{"formula": "N_O point defect close to the interface of amorphous SiO₂ on amorphous InGaZnO₄", "case": "site in the amorphous InGaZnO₄ film, 3.0 Å off interface 1, bonds to 1 gallium, 1 indium and 2 zinc", "xc": "TASK", "remark": "one site in one model; a metastable level in HSE06; includes a wider rearrangement of the stack; not converged with the cell's size; its depth differs with its charge; the same calculation in HSE06 missed its lab check", "thermodynamic charge-state transition energy (+1/0) measured from the valence band top of amorphous InGaZnO₄ [eV]": 1.26}
{"formula": "O vacancy with added S near the amorphous Al₂O₃/amorphous InGaZnO₄ interface", "case": "0.6 angstroms inside the Al₂O₃ (amorphous) from interface 1", "xc": "HISS", "remark": "one site in one model; a metastable level in HSE06; the passivant doesn't stay bonded at the defect; includes a wider rearrangement of the stack; an unsure charge correction; its depth differs with its charge; the same calculation in HSE06 missed its lab check", "thermodynamic charge-state transition energy (+6/+5) measured from the valence band top of amorphous InGaZnO₄ [eV]": 2.43}